Within r2SCAN, a neutral Te vacancy in α-GeTe (space group R3m) (32-atom cell, Te-rich) is found to have a formation energy of 2.4 eV.

The neutral Pd vacancy (V_Pd) in Heusler GaPd2Li (space group Fm-3m, no. 225) (pure-element reservoirs, 32-atom supercell) was studied in PET-OMat-S (machine-learned potential), where its formation energy equals 1.4 eV.

Within PET-OMat-S (machine-learned potential), a neutral Nb-on-Si antisite (site 1 of 2) in ScSi2NbO8 (space group I-4m2) (36-atom cell, from the pure elements) is found to have a formation energy of 2.6 eV.

Within MACE-MPA-0+D3(BJ) (machine-learned potential), a neutral O interstitial in ZrTi3O8 (space group Cm) (36-atom cell, from the pure elements) is found to have a formation energy of 0.8 eV.

Within r²SCAN+rVV10, a neutral Te self-interstitial (Te_i) in rhombohedral PtTe (space group R-3m, no. 166) (supercell of 28 atoms, under platinum-rich conditions) is found to have a formation energy of 2.5 eV.

A neutral Al-on-Co antisite defect (Al_Co) in tetragonal AlCo2Nb (space group P4/mmm, no. 123) (pure-element reservoirs, 32-atom supercell) was studied in rSCAN (remark: doubtful: it includes the strain energy of another functional's geometry), where its formation energy equals 0.0 eV.

Within PBEsol, the neutral C vacancy (V_C) (site 1 of 5) in rhombohedral ZrHfAl4C5 (space group R3m, no. 160) (pure-element reservoirs, 33-atom supercell) is found to have a formation energy of 0.9 eV.

The neutral Sn vacancy (V_Sn) in orthorhombic stannic oxide (space group Pbca, no. 61) (supercell of 48 atoms, under tin-rich conditions) was studied in SevenNet-0+D3(BJ) (machine-learned potential), where its formation energy equals 11.0 eV.

Within r2SCAN, the neutral Co vacancy (V_Co) (site 2 of 2) in hexagonal Co6NbTa (space group P-6m2, no. 187) (pure-element reservoirs, 24-atom supercell) is found to have a formation energy of 1.9 eV.

Within PBEsol, the neutral Ta vacancy (V_Ta) (site 2 of 3) in monoclinic Ta2HfC3 (space group P2/m, no. 10) (pure-element reservoirs, 24-atom supercell) is found to have a formation energy of 5.5 eV.

Within SevenNet-l3i5 (machine-learned potential), a neutral He interstitial in K2ZrO3 (space group Pnma) (24-atom cell, from the pure elements) is found to have a formation energy of 0.4 eV.

Within PBEsol, the neutral O vacancy (V_O) (next to 2 Ga, 1 In and 1 Zn) in orthorhombic IGZO (space group Imma, no. 74) (pure-element reservoirs, 28-atom supercell) is found to have a formation energy of 4.3 eV.

Within PBE, a neutral O interstitial in rock-salt AgCl (space group Fm-3m) (32-atom cell, Cl-rich) is found to have a formation energy of 1.3 eV.

A neutral W vacancy (6-fold site) in HfWN2 (space group P3) (36-atom cell, from the pure elements) was studied in PET-MAD-S 1.6 (machine-learned potential), where its formation energy equals 1.6 eV.

The neutral Cu vacancy (V_Cu) in trigonal InGaCu2O4 (space group P-3m1, no. 164) (pure-element reservoirs, 32-atom supercell) was studied in PBEsol, where its formation energy equals 1.2 eV.

Within PBE+D3(BJ), the neutral N vacancy (V_N) in B1 indium(III) nitride (supercell of 32 atoms, under nitrogen-rich conditions) (remark: doubtful: it includes the strain energy of another functional's geometry) is found to have a formation energy of 1.3 eV.

A neutral Ga-on-P antisite defect (Ga_P) in CuAu-ordered GaInP2 (pure-element reservoirs, 32-atom supercell) was studied in SevenNet-0 (machine-learned potential), where its formation energy equals 1.3 eV.

Within BLYP, the neutral S vacancy (V_S) in galena (lead sulphide) (supercell of 32 atoms, under lead-rich conditions) (remark: doubtful: it includes the strain energy of another functional's geometry) is found to have a formation energy of 0.5 eV.

Within MACE-MPA-0+D3(BJ) (machine-learned potential), the neutral H vacancy (V_H) (site 2 of 2) in monoclinic H4CdZnO4 (space group P2/m, no. 10) (pure-element reservoirs, 30-atom supercell) is found to have a formation energy of 1.8 eV.

A neutral Zr vacancy (site 1 of 2) in Zr3TaC4 (space group R-3m) (32-atom cell, from the pure elements) was studied in PBE, where its formation energy equals 7.8 eV.

Within optB86b-vdW, a neutral Li interstitial defect (Li_i) in trigonal NbWS2Se2 (space group P3m1, no. 156) (pure-element reservoirs, 24-atom supercell) (remark: doubtful: it includes the strain energy of another functional's geometry) is found to have a formation energy of -1.9 eV.

The neutral N vacancy (V_N) (site 7 of 8) in monoclinic ZrGe2Si3N8 (space group Pm, no. 6) (pure-element reservoirs, 42-atom supercell) was studied in MACE-MPA-0 (machine-learned potential), where its formation energy equals 2.6 eV.

The neutral O vacancy (V_O) (site 4 of 6) in orthorhombic Zr3HfO8 (space group Pmm2, no. 25) (pure-element reservoirs, 24-atom supercell) was studied in MACE-MPA-0 (machine-learned potential), where its formation energy equals 5.7 eV.

The neutral O vacancy (V_O) (next to 2 Sb) in tetragonal AlBa2SbO6 (space group P4/mmm, no. 123) (pure-element reservoirs, 30-atom supercell) was studied in PBE, where its formation energy equals 3.2 eV.